Calculated properties

When the gas-phase dissociative electron attachment e⁻ + Si(OMe)3(StBu) → Si(OMe)2(StBu)⁻ + OCH3 is calculated with PBE0-D3(BJ)//ωB97X-D3(BJ) (remark: not checked against measurements), the thermochemical threshold energy at 0 K is 3.23 eV.
We ran transition-state theory on rev-vdW-DF2//r2SCAN+rVV10 on the reaction O-H* + MoCl5 → O-MoCl4* + HCl at a full inhibitor layer of butanoic acid (bound by nPrCOOH + OH* → C4H7O2* + H2O; 3.4 per nm²), less one molecule per cell, on amorphous SiO2 with 4.1 OH per nm² (1.45 nm² cell, gas at 10 Pa) (remark: not checked against measurements; an unconfirmed saddle; one patch of a glass that a learned potential made; the slab has a lower form; with estimated vibrations) and found that its Arrhenius activation energy of the reaction from the adsorbed state (400 °C) is 0.95 eV, its log10 of the rate constant of the reaction from the adsorbed state in s⁻¹ (400 °C) is 6.1 and its log10 of the reaction probability per collision (400 °C) is -4.4.
When InGaZnO$_{4}$ (R3m) containing 1.4×10²¹ cm⁻³ of Ge_Ga defects (11.1% of Ga sites) (crystal with separate Ga and Zn layers, neutral dopants in a periodic supercell, undoped r2SCAN lattice parameters, without SOC) is calculated with HSE06 on r2SCAN geometries (remark: this method missed its lab check), the optical effective mass along c (undoped host with as many electrons in rigid bands) is 0.534 m_e and the optical effective mass perpendicular to c (undoped host with as many electrons in rigid bands) is 0.424 m_e.
We ran LAK on r2SCAN geometries on a Zn atom (bonded to 4 O at 1.93 to 2.08 Å) in amorphous oxide of In and Zn in the atomic ratio 1:3 (defect-free, melt-quenched sample 2) (remark: such values missed their lab check; a learned potential made the glass; the sign means little, as η is near 1) and found that its quadrupole coupling C_Q of ⁶⁷Zn is -21.3 MHz.
When HF-induced Si–C bond scission in Si(CH$_{3}$)$_{3}$–CH$_{3}$ (low-k OSG cluster model) in water (with 3 extra water molecules treated explicitly, 1 mol L⁻¹ etchant, direct pathway involving no adduct) is calculated with ωB97M-V/SMD//B3LYP-D4 (remark: this method missed its lab check; the change with temperature is unreliable), the Gibbs energy barrier at 80 °C (largest rise from the reactants or any minimum reached first) is 169.7 kJ/mol and the log10 of the Eyring rate per bond in s⁻¹ (80 °C, 1 mol/L of etchant) is -12.2.
We ran rev-vdW-DF2 on RuCl2(CO)3(ad) + Al(N(CH3)2)3(ad) → RuCl(CO)3(ad) + Al(N(CH3)2)3Cl(ad) on RuAl(100) (Al-terminated) (remark: close to its periodic image, so may depend on the cell's size; further bonds break past the saddle) and found that its Ru-Cl distance in the transition state (breaking bond) is 3.13 Å, its Al-Cl distance in the transition state (forming bond) is 3.80 Å, its magnitude of the transition state's imaginary frequency (rigid slab) is 33 cm-1, its net Bader charge on the adsorbate in the transition state is -3.08 e and its zero-point correction to the forward barrier is 0.00 eV.
When H$_{2}$O coadsorbed with acac on Ru(10$\bar{1}$5) (acac preadsorbed at 1.8 nm⁻²) (1.69 nm² cell, acac: acetylacetonate) is calculated with optB88-vdW//rev-vdW-DF2 (remark: the same calculation in rev-vdW-DF2 missed its lab check on clean surfaces), the adsorption energy (negative if bound) is -1.21 eV.
When the transition state of the gas-phase protolysis Ru(C2H5)Cp(CO)2 + HCl → RuCpCl(CO)2 + C2H6 (step 1 of 2 on the singlet surface) is calculated with ωB97X-D3(BJ), the Ru-C distance (bond that the reaction breaks) is 2.32 Å, the Ru-C Mayer bond order (bond that the reaction breaks) is 0.58, the H-Cl distance (bond that the reaction breaks) is 1.76 Å, the H-Cl Mayer bond order (bond that the reaction breaks) is 0.44, the Ru-Cl distance (bond that the reaction forms) is 3.36 Å and the Ru-Cl Mayer bond order (bond that the reaction forms) is 0.11.
We ran transition-state theory on HSE06-D3(BJ)//r2SCAN+rVV10 on tricarbonyl(trimethylenemethane)ruthenium adsorbed on amorphous Al$_{2}$O$_{3}$ slab terminated by 7.2 F per nm² (simulation cell cross-section 1.11 nm²) (remark: not checked against measurements; one patch of a glass that a learned potential made; the slab has a lower form) and found that its Arrhenius activation energy of molecular desorption (250 °C) is 1.01 eV, its log10 of the rate constant of molecular desorption in s⁻¹ (150 °C) is 5.8, its log10 of the rate constant of molecular desorption in s⁻¹ (250 °C) is 8.1, its log10 of the rate constant of molecular desorption in s⁻¹ (350 °C) is 9.6 and its log10 of the rate constant of molecular desorption in s⁻¹ (450 °C) is 10.7.
We ran rev-vdW-DF2 on the Al–H bond cleavage AlH* → Al* + H* on the Al/Co-terminated (110) face of CoAl and found that its Al-H distance in the transition state (breaking bond) is 2.10 Å, its magnitude of the transition state's imaginary frequency (rigid slab) is 229 cm-1, its net Bader charge on the adsorbate in the transition state is 0.58 e and its zero-point correction to the forward barrier is -0.05 eV.
We ran PBEsol ΔSCF on r2SCAN+rVV10 geometries on an N atom (in C2H6N; bonded to 2 C, and to Si of the surface; N-C 1.48 to 1.49 Å, N-surface Si 1.82 Å) of reacted Sn(NMe2)4 (split into C4H12Cl2N2Sn (with Cl2 from the slab, with no bond to the surface) and 2 × C2H6N (on Si)) on Si(100)-(2×1), with one Cl on each dimer atom (coverage 0.85 per nm²) (remark: its lab check passed, but had no case like this; other products may be lower) and found that its core-level N 1s binding energy (from the vacuum level of the adsorbate-free surface, calibrated to one measured line) is 404.16 eV.
We ran DFT-PBEsol on the Σ83 [11$\bar{2}$](735) symmetric tilt GB in FCC Rh (remark: the same calculation in r2SCAN missed its lab check) and found that its grain boundary energy is 1.573 J/m².
We ran DFT-PBEsol on one adsorbed Cu atom on an W(211) substrate (remark: the same calculation in r2SCAN+rVV10 missed its lab check on metal adatoms) and found that its adsorption energy from the free atom (negative if bound) is -4.288 eV.
When the elementary step AlH(CH$_{3}$)$_{2}$Br* + * → AlH(CH$_{3}$)Br* + CH$_{3}$* on Al-terminated Al$_{3}$Ti(110) is calculated with harmonic transition-state theory on r2SCAN+rVV10//rev-vdW-DF2 (remark: the same calculation in rev-vdW-DF2 missed its lab check on barriers; the saddle is mainly another motion than the bond's breaking), the log10 of the forward rate constant in s⁻¹ (200 °C) is 9.7, the log10 of the forward rate constant in s⁻¹ (300 °C) is 10.2, the log10 of the forward rate constant in s⁻¹ (400 °C) is 10.6 and the log10 of the backward rate constant in s⁻¹ (300 °C, per site at unit coverages) is 9.0.
When acetylacetone (enol) adsorbed on bare NiSi(010), in the setting Pnma, whose b is the shortest axis (adsorbed as the whole molecule, 0.89 per square nanometre) is calculated with r2SCAN+rVV10 (remark: not checked against measurements; the thin slab distorts; the surface is metastable, as it has a lower form), the adsorption energy (negative if bound) is -2.48 eV.
When $\mathrm{C_{Si}}$-$\mathrm{Mg_{Si}}$ in beta-Si$_{3}$N$_{4}$ (charge -1, C1 symmetry, local vibrational mode: the highest of 3 found about its light atoms, mainly a stretch of N-C) is calculated with RPBE at r2SCAN's lattice (remark: further local modes may be missing), the harmonic wavenumber is 1439 cm-1.
When gaseous IrF3(NH2) (name: amidotrifluoroiridium) is calculated with ωB97X-D3(BJ), the Hirshfeld charge on the Ir atom is 0.55 e, the least positive Hirshfeld charge on one F atom is -0.25 e, the most positive Hirshfeld charge on one F atom is -0.19 e, the Hirshfeld charge on the amido ligand is 0.08 e, the Hirshfeld spin population on the Ir atom is 1.96 and the lowest Hirshfeld spin population on one F atom is 0.16.
We ran ωB97M-V//ωB97X-D3(BJ) on the gas-phase dissociative ionization e⁻ + Ni(MeCp)2 → Ni(MeCp)⁺ + MeCp + 2 e⁻ (remark: not checked against measurements; a ground state's spin is unsure) and found that its thermochemical threshold energy at 0 K is 10.12 eV.
We ran HSE06 on r2SCAN geometries on an O atom (bonded to 3 In and 1 Zn; 2.75 Å from the defect) at an O vacancy holding two H (charge +2; as one H on metal and a hydroxyl; the missing O was bonded to 2 In and 2 Zn; nearest metals Zn at 1.9 Å, Zn at 2.0 Å, In at 2.3 Å, In at 2.7 Å and Ga at 3.5 Å) in low-density a-InGaZnO$_{4}$ (ρ = 5.24 g/cm³) (remark: such values missed their lab check; a learned potential made the glass) and found that its quadrupole coupling C_Q of ¹⁷O is 3.53 MHz.
We ran r2SCAN-D4/SMD//B3LYP-D4 on the aqueous-phase reaction of HF with SiH(NH$_{2}$)$_{2}$–NHSiH$_{3}$ (hydrogen-rich nitride or polysilazane cluster model) that breaks the Si–N bond (associative attack at 1 molar etchant, with 3 more water molecules included explicitly) (remark: this method missed its lab check; the change with temperature is unreliable; probably overstates the barrier, as another protonated group would leave first; ωB97M-V's Si-N barriers are far below those from measured etch rates) and found that its log10 of the Eyring rate per bond in s⁻¹ (80 °C, 1 mol/L of etchant) is 4.3.
When the etch step CH3Cl(g) → CH3 (on 3 Mo) + Cl (on 3 Mo) (CH3Cl breaking its C-Cl bond) on pristine Mo(110) surface (1.12 nm^2 surface supercell) is calculated with transition-state theory on r2SCAN+rVV10 (remark: not checked against measurements; its electronic state is in doubt), the log10 of the rate constant of crossing the barrier in s⁻¹ (from the adsorbed state, 25 °C) is 10.5 and the log10 of the rate constant of crossing the barrier in s⁻¹ (from the adsorbed state, 250 °C) is 11.8.
When a freestanding (001)-oriented ZrO$_{2}$ thin film 6 cation layers thick, cut from the ferroelectric orthorhombic Pca2_1 phase (polarization along c, 1 OH⁻ adsorbed on the positive surface and 1 H⁺ on the negative surface per 27 Å² cell) is calculated with r2SCAN+rVV10 (remark: not checked against measurements), the mean bond length in cation layer 1 (counted from the polarization's positive face) is 2.094 Å, the mean bond length in cation layer 2 (counted from the polarization's positive face) is 2.151 Å, the mean bond length in cation layer 3 (counted from the polarization's positive face) is 2.149 Å, the mean bond length in cation layer 4 (counted from the polarization's positive face) is 2.149 Å, the mean bond length in cation layer 5 (counted from the polarization's positive face) is 2.148 Å and the mean bond length in cation layer 6 (counted from the polarization's positive face) is 2.110 Å.
When $\mathrm{Cu_{Ti}}$ in anatase TiO$_{2}$ [I4$_{1}$/amd, #141] (charge +1, spin 2, about Cs symmetry, nucleus: Cu with 6 O at 1.94 to 2.04 Å, part of the defect and with the most spin) is calculated with DFT-HSE06 (remark: transition-metal guests' couplings missed their lab check; a lower, rearranged state exists; much of the isotropic part may be the PAW potential's error; the orbital term is left out, and may be large), the principal ⁶³Cu hyperfine value (smallest in size) is -153 MHz, the principal ⁶³Cu hyperfine value (middle in size) is -162 MHz, the principal ⁶³Cu hyperfine value (largest in size) is -170 MHz and the core-polarization part of the isotropic ⁶³Cu hyperfine coupling is -83.4 MHz.
We ran DFT (LDA) on wurtzite ZnO with titanium substituted on 4.17% of cation sites and a compensating cation-vacancy concentration of 4.17% of cation sites (zero stress, one Zn$_{44}$Ti$_{2}$O$_{48}$ special quasirandom structure (SQS)) (remark: not checked against measurements) and found that its electromechanical coupling kt² is 9.1 %.